compound	space group	theory	remark	average DOS within approximately ±0.2 eV of the Fermi level [states/eV per atom]
titanium silver germanide (Ti<sub>6</sub>AgGe)	P-6m2	LDA	doubtful: the average over energy may be far from the value at the Fermi level itself, and can even change the other way	1.165